DFT results

formula  space group  case  functional  result
Rb4SiO4 (rubidium orthosilicate)  #2  uniaxial strain ε = -1% along [100]  r²SCAN  d_max from Rb to its first coordination shell 3.019 Å; mean strain normal to the load axis 0.313 %
CsRb3P2Br10  #25  P = 1 GPa  HSE06  d_max from Rb to its first coordination shell 3.877 Å; ΔV/V0 -8.059 %
KRbSe2O8F2  P1  -1% biaxial strain in the (010) plane  r²SCAN  d_max from Rb to its first coordination shell 3.112 Å; strain perpendicular to the (010) plane 0.892 %
CsRb2CdF5  Immm  -  HSE06  d_max from Rb to its first coordination shell 2.948 Å
RbAuSe  #63  (001) in-plane biaxial strain of -1%  PBEsol  d_max from Rb to its first coordination shell 4.075 Å; strain perpendicular to the (001) plane 0.934 %
Rb2InGaAs2O  #8  P = 1 GPa  HSE06  d_max from Rb to its first coordination shell 3.078 Å; ΔV/V0 -3.301 %